Calculated properties

[r2SCAN+rVV10] chalcopyrite-type ZnGeP2: crystallographic density Dx = 4.21 g/cm3, decomposition energy (negative if stable) = -46 meV atom⁻¹, E_coh = 3.49 eV atom⁻¹; vs expt.: density = 4.17 g/cm³ (chalcopyrite)
[r2SCAN+rVV10] WTlKO4 in No. 2: crystallographic density Dx = 6.39 g/cm3, decomposition energy (negative if stable) = 1 meV atom⁻¹, E_coh = 5.37 eV atom⁻¹
[r2SCAN+rVV10] stannite Cu2HgGeS4 in I-42m: crystallographic density Dx = 5.59 g/cm3, decomposition energy (negative if stable) = -1 meV atom⁻¹, E_coh = 3.55 eV atom⁻¹; vs expt.: density = 5.5339 g/cm³ (tetragonal, low-temperature modification, X-ray density)
[r2SCAN] W18BeAl2Si3 in Pmmm: crystallographic density Dx = 16.03 g/cm3, E_coh = 7.07 eV atom⁻¹, Fermi-level density of states = 0.403 per eV per atom
[r2SCAN+rVV10] ScKSeS in No. 10: crystallographic density Dx = 3.34 g/cm3, decomposition energy (negative if stable) = 14 meV atom⁻¹, E_coh = 4.69 eV atom⁻¹
[r2SCAN+rVV10] CsMn4As3 in P4/mmm: crystallographic density Dx = 5.18 g/cm3, decomposition energy (negative if stable) = -56 meV atom⁻¹, E_coh = 3.56 eV atom⁻¹
[r2SCAN] ScC in No. 12: crystallographic density Dx = 3.61 g/cm3, decomposition energy (negative if stable) = 58 meV atom⁻¹, E_coh = 6.36 eV atom⁻¹, Fermi-level density of states = 0.30 per eV per atom; vs expt.: ScC (hexagonal): density = 3.577 g/cm³ (X-ray)
[r2SCAN] LuSmO3 in No. 185: crystallographic density Dx = 8.24 g/cm3
[r2SCAN] In4Zr3Sc5N4 in No. 156: crystallographic density Dx = 6.09 g/cm3, decomposition energy (negative if stable) = 22 meV atom⁻¹, E_coh = 5.44 eV atom⁻¹, Fermi-level density of states = 0.33 per eV per atom
[r2SCAN] Mg3Sn in P63/mmc: crystallographic density Dx = 3.59 g/cm3, decomposition energy (negative if stable) = 83 meV atom⁻¹, E_coh = 2.21 eV atom⁻¹, Fermi-level density of states = 0.45 per eV per atom
[r2SCAN] Hf3GeO8 in I-42m: crystallographic density Dx = 9.43 g/cm3, decomposition energy (negative if stable) = 12 meV atom⁻¹, E_coh = 7.11 eV atom⁻¹
[r2SCAN] SrPtCd in P-62m: crystallographic density Dx = 9.03 g/cm3, decomposition energy (negative if stable) = 8 meV atom⁻¹, E_coh = 3.59 eV atom⁻¹, Fermi-level density of states = 0.29 per eV per atom
[r2SCAN+rVV10] PdSbPo in P213: crystallographic density Dx = 9.72 g/cm3, decomposition energy (negative if stable) = 7 meV atom⁻¹, E_coh = 3.53 eV atom⁻¹, Fermi-level density of states = 0.41 per eV per atom
[r2SCAN] Mg3CaLiGe3 in No. 25: crystallographic density Dx = 3.29 g/cm3, decomposition energy (negative if stable) = 25 meV atom⁻¹, E_coh = 3.00 eV atom⁻¹, Fermi-level density of states = 0.21 per eV per atom
[PBEsol] Be2SrSi2 in No. 139: crystallographic density Dx = 3.40 g/cm3, Fermi-level density of states = 0.21 per eV per atom
[r2SCAN] Sb4AsF15 in No. 40: crystallographic density Dx = 4.24 g/cm3, decomposition energy (negative if stable) = 8 meV atom⁻¹, E_coh = 3.74 eV atom⁻¹
[r2SCAN] BeTc2 in No. 140: crystallographic density Dx = 9.56 g/cm3, E_coh = 5.73 eV atom⁻¹, Fermi-level density of states = 0.533 per eV per atom
[r2SCAN] ferroelectric NbLiO3: crystallographic density Dx = 4.64 g/cm3, decomposition energy (negative if stable) = -27 meV atom⁻¹, E_coh = 6.10 eV atom⁻¹; vs expt.: density = 4.64 g/cm³ (trigonal, X-ray density)
[r2SCAN+rVV10] PtBa2K2 in No. 156: crystallographic density Dx = 3.31 g/cm3, decomposition energy (negative if stable) = 63 meV atom⁻¹, E_coh = 2.82 eV atom⁻¹, Fermi-level density of states = 0.72 per eV per atom
[r2SCAN] Bi4SnCd3Na2 in No. 8, no spin: crystallographic density Dx = 7.03 g/cm3, E_coh = 1.94 eV atom⁻¹, Fermi-level density of states = 0.196 per eV per atom
[r2SCAN] KHg2-type Al2Sr: crystallographic density Dx = 3.12 g/cm3, decomposition energy (negative if stable) = -9 meV atom⁻¹, E_coh = 3.29 eV atom⁻¹, Fermi-level density of states = 0.17 per eV per atom; vs expt.: density = 3.12 g/cm³ (orthorhombic)
[r2SCAN+rVV10] RbB2F7 in No. 3: crystallographic density Dx = 2.58 g/cm3, E_coh = 5.12 eV atom⁻¹
[r2SCAN] CdAg2Pr in No. 225: crystallographic density Dx = 8.63 g/cm3, Fermi-level density of states = 1.002 per eV per atom
[r2SCAN] Li11O8P in No. 3: crystallographic density Dx = 2.21 g/cm3, E_coh = 4.25 eV atom⁻¹
[r2SCAN] VSrO3F in No. 62: crystallographic density Dx = 4.22 g/cm3, decomposition energy (negative if stable) = -4 meV atom⁻¹, E_coh = 5.82 eV atom⁻¹
[r2SCAN+rVV10] HgLi4Sb2 in No. 166: crystallographic density Dx = 5.47 g/cm3, decomposition energy (negative if stable) = 77 meV atom⁻¹, E_coh = 2.32 eV atom⁻¹, Fermi-level density of states = 0.32 per eV per atom
[r2SCAN] InCl3O6 in No. 155: crystallographic density Dx = 2.63 g/cm3, E_coh = 2.53 eV atom⁻¹
[r2SCAN] Pd2CsSb2 in No. 12: crystallographic density Dx = 6.37 g/cm3, decomposition energy (negative if stable) = -32 meV atom⁻¹, E_coh = 3.36 eV atom⁻¹, Fermi-level density of states = 0.28 per eV per atom
[PBEsol] NiAs-type CoSb in No. 194: crystallographic density Dx = 9.25 g/cm3, Fermi-level density of states = 0.62 per eV per atom; vs expt.: density = 8.8 g/cm³
[r2SCAN] ZrBa2Ge2O8 in No. 100: crystallographic density Dx = 4.94 g/cm3, decomposition energy (negative if stable) = 58 meV atom⁻¹, E_coh = 5.83 eV atom⁻¹
[r2SCAN] Al2Mg in No. 71: crystallographic density Dx = 2.41 g/cm3, decomposition energy (negative if stable) = 54 meV atom⁻¹, E_coh = 2.92 eV atom⁻¹, Fermi-level density of states = 0.39 per eV per atom
[r2SCAN] Al6Ni5Mo in No. 123: crystallographic density Dx = 6.21 g/cm3, decomposition energy (negative if stable) = 44 meV atom⁻¹, E_coh = 4.78 eV atom⁻¹, Fermi-level density of states = 0.36 per eV per atom